First-principles data

Compound	Space group	Theory	Volume [Å³ per atom]
cubic Au3V	Pm-3m	r²SCAN	17